Calculated properties

We ran DFT (PBEsol) on the (100) face of intermetallic Ta$_2$Ni$_3$ [P4/nmm] (6.3 Å slab) and found that its workfunction is 4.3 eV. We ran SOGGA on the (11-20) face of molybdenum ruthenium cobalt silicide Mo$_3$RuCo$_2$Si$_3$ [P3m1] (7.9 Å slab) and found that its workfunction is 4.4 eV. When the (10-10) surface of Ba2PtCuZn6 [R-3m] (7.6 Å film) is calculated with HSE06 hybrid DFT, the workfunction is 2.9 eV. When the (100) face of ScSbTe [Pnma] (15.0 Å slab) is calculated with HSE06 hybrid DFT, the workfunction is 4.9 eV. When the (100) face of cerium rhodium germanide CeRh$_2$Ge$_2$ [I4/mmm] (4.1 Å slab) is calculated with LDA+SOC, the workfunction is 4.2 eV. We ran r2SCAN meta-GGA on the (001) face of intermetallic Zr$_2$Pd$_2$Au [Cmcm] (4.9 Å slab) and found that its workfunction is 3.9 eV. When the (101) face of yttrium indium selenide Y$_8$InSe$_4$ [I4/m] (3.8 Å slab) is calculated with DFT (PBEsol), the workfunction is 3.1 eV. When the (110) face of titanium molybdenum carbide TiMoC [I4$_1$md] (4.5 Å slab) is calculated with DFT (PBEsol), the workfunction is 3.5 eV. When the (001) surface of CaMgAuAl [C2/m] (22.7 Å film) is calculated with HSE06 hybrid DFT, the workfunction is 3.3 eV. We ran r2SCAN meta-GGA on a thin (010)-oriented layer of intermetallic V$_3$W$_3$Cr$_2$ (film thickness ca. 8 Å, Miller indices {110} in the underlying tetragonal lattice, Nb substitution at the outermost V positions) and found that its workfunction is 4.8 eV. We ran r2SCAN meta-GGA on the (11-20) face of vanadium oxide VO [R-3m] (7.9 Å slab) (remark: doubtful) and found that its workfunction is 3.9 eV. When a thin (11-20)-oriented layer of strontium lanthanum zinc silicide SrLaZn$_2$Si$_2$ (thickness ≈ 8 Å, indices referred to the ordered cell, Gd substituted for the outermost La) is calculated with DFT (PBEsol), the workfunction is 3.5 eV. When the (100) face of cerium nickel silicide CeNi$_2$Si$_2$ [I4/mmm] (6.0 Å slab) is calculated with DFT (PBEsol), the workfunction is 3.8 eV. We ran HSEsol+SOC on a (11-20) film of Sc2SiS (about 7 Å thick ({110} on the underlying cubic axes), with In for the outermost Sc) (remark: doubtful) and found that its workfunction is 4.2 eV. When the (110) face of In$_3$Se$_2$S$_2$ [C2/m] (3.7 Å slab) is calculated with PBEsol+D3(BJ), the workfunction is 5.3 eV. When the (100) surface of Si2C [I-4m2] (8.1 Å film) is calculated with MS0, the workfunction is 4.6 eV. We ran HSE06 hybrid DFT on the (110) surface of NbRu5Si4 [P4/mmm] (4.1 Å film) and found that its workfunction is 4.6 eV. When the (010) face of intermetallic Au$_6$In$_2$Sn [C2/m] (8.0 Å slab) is calculated with DFT (PBEsol), the workfunction is 4.7 eV. When the (10-10) face of titanium bismuth phosphide Ti$_6$Bi$_2$P [P-62m] (18.8 Å slab) is calculated with r2SCAN+D3(BJ), the workfunction is 4.0 eV. When the (010) surface of PtSeTe [P21/m] (7.8 Å film) is calculated with r2SCAN meta-GGA, the workfunction is 5.1 eV. We ran HSE06 hybrid DFT on the (010) surface of Ta5Co [Cmmm] (13.3 Å film) and found that its workfunction is 4.8 eV. We ran r2SCAN+D3(BJ)-ATM on the (100) face of intermetallic ZrPd$_2$Al$_5$ [I4/mmm] (10.2 Å slab) and found that its workfunction is 4.5 eV. We ran r2SCAN meta-GGA on the (100) surface of GdPt2Ge2 [P4/nmm] (8.5 Å film) and found that its workfunction is 4.3 eV. When the (110) face of scandium ruthenium silicide Sc$_4$Ru$_3$Si [P4/mmm] (4.6 Å slab) is calculated with SG4, the workfunction is 4.2 eV. When the (10-10) face of intermetallic Y$_3$RhGa$_3$Sn$_2$ [P-62m] (6.2 Å slab) is calculated with N12, the workfunction is 3.3 eV. We ran r2SCAN meta-GGA on the (100) surface of HfTiCu3 [P4/nmm] (4.8 Å film) and found that its workfunction is 4.0 eV. We ran DFT (PBEsol) on the (11-20) face of intermetallic Ag$_2$CuAl$_2$ [R3m] (8.6 Å slab) and found that its workfunction is 4.2 eV. When the (110) surface of Y8FeGa2 [C2/m] (4.8 Å film) is calculated with HSEsol, the workfunction is 2.9 eV. When the (11-20) face of calcium platinum phosphide CaPtP [P-6m2] (16.1 Å slab) is calculated with v2-sregTM, the workfunction is 3.9 eV. When the (100) face of strontium scandium phosphide SrScP [P4/nmm] (10.4 Å slab) is calculated with HSE06 hybrid DFT, the workfunction is 3.1 eV. When the (10-10) face of NiAs-type AlP [P6$_3$/mmc] (12.4 Å slab) is calculated with HSE06 hybrid DFT (remark: doubtful), the workfunction is 6.0 eV. We ran DFT (PBEsol) on the (100) surface of Mg4RhCu [I422] (6.3 Å film) and found that its workfunction is 3.4 eV.